First-principles data

trigonal CoFe5Mn2 in P3m1, No. 156, zinc at the manganese position (next to 6 Fe and 6 Mn), 25% Zn-doped / PBEsol / electronic density of states near the Fermi level (within about 0.4 eV) 1.253 states/eV per atom / electron spin polarization in an energy window around EF 1.33 % / total spin magnetic moment of the cell 0.809 Bohr magnetons / maximum local spin moment 1.098 Bohr magnetons
tetragonal AuIn4Ni in P4/mmm, No. 123, neutral nickel monovacancy, 24-atom cell, μi = μi(pure element) / PBEsol / E_f 0.9 eV
trigonal CuS2Sc in P3m1, No. 156 / MACE-MPA-0 (machine-learned potential) / bulk elastic modulus 85 GPa
tetragonal CoNi2Y3 in P4/mmm, No. 123, neutral cobalt monovacancy, 24-atom host supercell / PBEsol (remark: doubtful) / electron spin polarization in an energy window around EF -1.79 % / total spin magnetic moment of the cell 0.706 Bohr magnetons / maximum local spin moment 0.620 Bohr magnetons
tetragonal Ni5SiZr in P4/mmm, No. 123 / PBEsol / electronic density of states near the Fermi level (within about 0.4 eV) 0.335 states/eV per atom
monoclinic As2AuCuK4 in C2/m, No. 12, neutral copper self-interstitial, 32-atom cell, μi = μi(pure element) / r2SCAN+SOC (remark: doubtful: it includes the strain energy of another functional's geometry) / E_f 2.2 eV
orthorhombic In3S4 in Cmmm, No. 65 / HSE06 / computed band gap 0.0 eV
monoclinic Cl6CsV in C2/m, No. 12 / r²SCAN (remark: doubtful) / direction-averaged hole mass mh (harmonic mean) 2.041 m0
Nb4GaGe in P4/mcc, (101) surface, 10.0 Å film / r2SCAN+SOC / computed band gap 0.0 eV
tetragonal HfNbRh6 in P4/mmm, No. 123, neutral rhodium monovacancy (site 2 of 2), 32-atom host supercell / r²SCAN / electronic density of states near the Fermi level (within about 0.4 eV) 0.768 states/eV per atom
Zn2SnGeAs4 in I-4, (100) surface, 14.4 Å film / SevenNet-0 (machine-learned potential) / surface energy γ 0.5 J m⁻²
hexagonal AsBaLi in P-6m2, No. 187 / DD-RSH-CAM / computed largest eigenvalue gap in the neighborhood of the Fermi level 1.318 eV / computed highest occupied to lowest unoccupied eigenvalue gap 1.318 eV
triclinic O9YZr4 in P1, No. 1 / PBEsol (remark: doubtful: the average over energy may be far from the value at the Fermi level itself, and can even change the other way) / electronic density of states near the Fermi level (within about 0.4 eV) 0.296 states/eV per atom
monoclinic HfS2Se2Te2Zr2 in Cm, No. 8 / optB88-vdW / electronic density of states near the Fermi level (within about 0.4 eV) 0.216 states/eV per atom
orthorhombic IrNb in Pmma, No. 51, iron at the niobium position (site 2 of 2), 1 of 12 replaced / HSE06 / electronic density of states near the Fermi level (within about 0.4 eV) 0.591 states/eV per atom / electron spin polarization in an energy window around EF -3.56 % / maximum local spin moment 3.333 Bohr magnetons
hexagonal BiCuSr in P-6m2, No. 187, (11-20) surface, 13.6-Å-thick slab / PBEsol / electron work function 3.5 eV